First-principles data

| Formula | Space group | Method | Remark | Average electron effective mass [mₑ] |
|---|---|---|---|---|
| CsRbLu₂O₄ | P6̄m2 | AM05 | - | 0.50 |
| YInV₂O₈ | I4̄ | AM05 | doubtful | 2.16 |
| SrCaAuBi | F-43m | DFT-PBEsol | doubtful: the gap is so narrow that the bands may be inverted | 0.56 |
| InBN2 | P-4m2 | MS-B86bl | - | 0.15 |